[rev-vdW-DF2] SiSb₄S₇ in P-3m1, no. 164 (remark: doubtful: the gap is so narrow that the bands may be inverted): hole mass (harmonic mean over directions) = 0.352 m_e
[optB86b-vdW] C₁₆H₂₂Br₆F₂P₂Sn in P-1, no. 2 (remark: doubtful): hole mass (harmonic mean over directions) = 2.338 m_e
[optB88-vdW] double perovskite Cs₂AgAuCl₆ in I4/mmm, no. 139, +0.8% uniaxial strain along [001]: hole mass (harmonic mean over directions) = 0.363 m_e
[rVV10] C₂HCl₅ in Pnma, no. 62, +1.6% uniaxial strain along [001]: hole mass (harmonic mean over directions) = 3.202 m_e, energy relative to the unstrained cell = 0.122 meV/atom, uniaxial stress, positive in tension = 0.138 GPa
[r2SCAN] ordered PbZnS₀.₅Se₁.₅ in R3m, no. 160: hole mass (harmonic mean over directions) = 0.584 m_e
[GLLB-SC] PbMg₂Se₂Te in Immm, no. 71: hole mass (harmonic mean over directions) = 0.164 m_e
[TASK] Ge₂Bi₂S₅, two-dimensional crystal: hole mass (harmonic mean over directions) = 1.166 m_e
[optB86b-vdW] ScInS₂ in R3m, no. 160 (remark: doubtful: the gap is so narrow that the bands may be inverted): hole mass (harmonic mean over directions) = 0.311 m_e
[r2SCAN] ordered In₀.₄Ga₀.₆P₀.₈Sb₀.₂ in Cm, no. 8, +1.2% uniaxial strain along [010]: hole mass (harmonic mean over directions) = 0.169 m_e, energy relative to the unstrained cell = 1.088 meV/atom, uniaxial stress, positive in tension = 1.259 GPa
[PBEsol] 4H-zinc sulfide: hole mass (harmonic mean over directions) = 0.391 m_e [experiment: ZnS (phase not stated): hole mass 0.58 m_e]
[PBEsol] In₅GaAlP₇ in R3m, no. 160, -2.4% biaxial strain in the (0001) plane: hole mass (harmonic mean over directions) = 0.202 m_e, energy relative to the unstrained cell = 13.32 meV/atom, mean in-plane stress, positive in tension = -3.792 GPa
[TASK] hawleyite (cadmium sulfide), +1.5% shear strain between [110] and [001]: hole mass (harmonic mean over directions) = 0.441 m_e [experiment: unstrained CdS (P63mc): hole mass 0.8 m_e (300 K)]
[rVV10] C₁₈H₁₀I₂N₂ in P2₁/c, no. 14: hole mass (harmonic mean over directions) = 2.239 m_e, shear modulus (Hill average) = 5.14 GPa, Young's modulus (Hill average) = 13.89 GPa, Poisson's ratio (Hill average) = 0.350
[r²SCAN+D3(BJ)] AsSe₂ in C2, no. 5: hole mass (harmonic mean over directions) = 0.448 m_e
[GLLB-SC] CaPtO3 in Cmcm: hole mass (harmonic mean over directions) = 2.246 m_e
[r2SCAN] Mg₃Zn₃S₅Se in P1, no. 1, +2.4% uniaxial strain along [100], other dimensions held: hole mass (harmonic mean over directions) = 0.597 m_e, energy relative to the unstrained cell = 3.752 meV/atom, uniaxial stress, positive in tension = 2.406 GPa
[r²SCAN+rVV10] Sr₃NiO₄ in Pm-3m, no. 221 (remark: not the ground state): hole mass (harmonic mean over directions) = 0.955 m_e, largest spin moment on one atom = 1.658 μB
[PBEsol] Sc₃IrO₆ in R-3, no. 148, -1% biaxial strain in the (0001) plane (remark: doubtful): hole mass (harmonic mean over directions) = 2.302 m_e
[N12] NaCu₂SbS₄ in I-42m, no. 121 (remark: doubtful): hole mass (harmonic mean over directions) = 0.472 m_e
[rVV10] bismuth diselenide in P-1, no. 2 (remark: doubtful): hole mass (harmonic mean over directions) = 0.338 m_e
[MS2] ScAg3As2O8 in C2/m, +2.4% biaxial strain in the (100) plane, other dimensions held (remark: doubtful): hole mass (harmonic mean over directions) = 4.094 m_e
[r2SCAN] CdAuF₅ in P-1, no. 2, -2.25% biaxial strain in the (001) plane: hole mass (harmonic mean over directions) = 1.875 m_e, energy relative to the unstrained cell = 3.870 meV/atom, mean in-plane stress, positive in tension = -1.783 GPa
[PBEsol] KHSe in P2₁/m, no. 11: hole mass (harmonic mean over directions) = 0.720 m_e, shear modulus (Hill average) = 5.96 GPa, Young's modulus (Hill average) = 15.61 GPa, Poisson's ratio (Hill average) = 0.309, longitudinal speed of sound in a polycrystal = 2.840 km/s
[r2SCAN] SrTi₃O₇ in P2₁/m, no. 11, +1% uniaxial strain along [100]: hole mass (harmonic mean over directions) = 2.349 m_e, energy relative to the unstrained cell = 0.495 meV/atom, uniaxial stress, positive in tension = 1.544 GPa
[PBEsol] LuBiC3N6 in R3, -1% biaxial strain in the (0001) plane: hole mass (harmonic mean over directions) = 1.556 m_e, energy relative to the unstrained cell = 0.976 meV/atom, mean in-plane stress, positive in tension = -0.788 GPa
[HSE06+D3(BJ)] XeC₂O₄F₂ in C2/m, no. 12, at 1.5 GPa (remark: doubtful): hole mass (harmonic mean over directions) = 3.490 m_e
[r2SCAN] ordered Mg₀.₂₅Cd₀.₇₅S₀.₅Se₀.₅ in R3m, no. 160: hole mass (harmonic mean over directions) = 0.382 m_e, shear modulus (Hill average) = 16.77 GPa, Young's modulus (Hill average) = 45.70 GPa, elastic constant C11 = 82.77 GPa, elastic constant C12 = 43.49 GPa
[r2SCAN] C16H6Cl2N4 in P21/c, at 4 GPa: hole mass (harmonic mean over directions) = 1.796 m_e
[r2SCAN] magnesium orthotitanate in Imma, no. 74, -1.6% biaxial strain in the (010) plane (remark: doubtful): hole mass (harmonic mean over directions) = 2.103 m_e
[MS2] ordered Na₀.₅Li₀.₅BC in P-6m2, no. 187: hole mass (harmonic mean over directions) = 1.345 m_e
[TASK] Li₂TlAsS₄ in I-42m, no. 121 (remark: doubtful): hole mass (harmonic mean over directions) = 0.601 m_e
[PBEsol] ordered Sr₀.₂₅Ca₀.₇₅Po in Pm-3m, no. 221: hole mass (harmonic mean over directions) = 0.214 m_e, shear modulus (Hill average) = 20.85 GPa, Young's modulus (Hill average) = 52.15 GPa, elastic constant C11 = 81.39 GPa, elastic constant C12 = 11.56 GPa